First-principles data

With ωB97M-V/C-PCM//B3LYP-D4, we obtain for Si–N bond cleavage in Si(CH$_{3}$)$_{2}$(NH$_{2}$)-NHSiH$_{3}$ (a cluster model of SiCN) by HF together with H$_{3}$O⁺ in aqueous solution (associative mechanism, 3 additional explicit waters, preformed etchant complex at 1 mol/L) (remark: this method missed its lab check; ωB97M-V's Si-N barriers are far below those from measured etch rates) a Gibbs energy barrier at 25 °C (largest rise from the reactants or any minimum reached first) of 31.5 kJ/mol and a log10 of the Eyring rate per bond in s⁻¹ (25 °C, 1 mol/L of preassociated etchant) of 7.3.

Calculations on the aqueous cleavage of the Si-C bond of Si(OH)3-C≡CH (a cluster model of a low-k film, as made or after a plasma) by F⁻ (1 M etchant, 3 more waters treated explicitly, associative channel, distinct from the lowest-lying path found) with DLPNO-CCSD(T)/CBS//B3LYP-D4 plus ωB97M-V/SMD solvation (remark: this method missed its lab check) yield a Gibbs energy barrier at 25 °C (largest rise from the reactants or any minimum reached first) of 58.0 kJ/mol.

With DLPNO-CCSD(T)/CBS//B3LYP-D4 plus ωB97M-V/SMD solvation, we obtain for the aqueous reaction of HCl with Si(NH$_{2}$)$_{3}$–NH$_{2}$ (a molecular model of silicon nitride) to cleave the Si–N linkage (with 3 extra waters treated explicitly, 1 mol L⁻¹ preassembled etchant, direct pathway involving no adduct) (remark: this method missed its lab check; a lower path may exist; ωB97M-V's Si-N barriers are far below those from measured etch rates) a Gibbs energy barrier at 25 °C (largest rise from the reactants or any minimum reached first) of 48.7 kJ/mol and a log10 of the Eyring rate per bond in s⁻¹ (25 °C, 1 mol/L of preassociated etchant) of 4.3.

Calculations on the acid-assisted hydrolytic rupture of the Si–F bond in SiH$_{2}$(SiH$_{3}$)–F (a cluster mimicking halogen-etched silicon) by the H$_{3}$O⁺ ion in aqueous media (1 M etchant, 3 more waters treated explicitly, associative channel) with LC-ωPBE-D3(BJ)/SMD//B3LYP-D4 (remark: this method missed its lab check; probably too high, as the hydronium must stay beside the bond) yield a Gibbs energy barrier at 25 °C (largest rise from the reactants or any minimum reached first) of 69.0 kJ/mol and a log10 of the Eyring rate per bond in s⁻¹ (25 °C, 1 mol/L of etchant) of 0.7.